When monoclinic SnGe₂Si₃N₈ (Pm) is calculated with DFT-PBEsol, the minimum first-shell distance around Si is 1.748 angstrom and the first-shell Si bond distance (max.) is 1.816 angstrom.
We ran DFT-PBE on rhombohedral ScAl₃O₆ (R-3) (remark: doubtful: it includes the strain energy of another functional's geometry) and found that its formation enthalpy is -3.07 eV per atom.
When rutile IrO₂ is calculated with DFT-PBEsol, the formation enthalpy is -0.89 eV per atom. Measurements on it find a formation enthalpy of -58 kcal/mol (298 K).
We ran PBE+D3(BJ) on monoclinic ZrPt₃Se₈ (P2/m) (at 2 GPa) and found that its N(E) within ~0.4 eV of E_F is 0.281 states/eV per atom.
When a two-dimensional crystal of MgAl₂Se₄ is calculated with DFT-PBEsol, the in-plane ⟨Y_2D⟩ is 92.50 N/m.
When rhombohedral GeSi₄ (R3m) ((10-10) biaxial strain, ε = +1%) is calculated with DFT-PBEsol, the strain energy E_s is 2.381 meV per atom and the mean biaxial stress (tension positive) is 1.885 GPa.
When monoclinic CdHgZn₂S₄ (Cm) ((100) biaxial strain, ε = -2%) is calculated with DFT-PBEsol, the average volume per atom is 21.5 Å³ per atom.
We ran GFN1-xTB (tight binding) on monoclinic TiZr₂TaSe₈ (C2/m) (remark: doubtful: it relaxed to a cell whose proportions differ from the given one's by over 8%) and found that its B_0 is 44 GPa.